{"formula": "interstitial hydrogen near the interfaces of a ZrO₂/SiO₂ bilayer dielectric on Si(001)", "case": "1.4 Å into amorphous ZrO₂ from interface 3 (the second SiO₂/ZrO₂ interface), bonded to 1 O at charge +1 and to 2 Zr at charge -1", "xc": "r²SCAN", "remark": "one site in one model; not converged with the cell's size; the same calculation in HSE06 missed its lab check", "transition level above valence band of Si (+1/-1) [eV]": 0.27}
{"formula": "amorphous In-Ga mixed oxide with a molar In-to-Ga ratio of 1:2", "case": "In atom (bonded to 6 O; 3.07 Å from the defect) at an O vacancy holding two H (charge +2; as one H on metal and a hydroxyl; the missing O was bonded to 3 Ga; nearest metals Ga at 1.8 Å, Ga at 2.3 Å, Ga at 2.7 Å, Ga at 3.0 Å and Ga at 3.0 Å)", "xc": "r²SCAN", "remark": "not checked against measurements; a learned potential made the glass; without the cell's charged background, about 0.2 eV higher per unit of positive charge; with the core hole its sign may differ", "initial-state In 1s binding-energy shift (relative to its element's mean in the defect-free film) [eV]": 0.33, "initial-state In 1s binding-energy shift (relative to the same atom without the defect) [eV]": -0.04}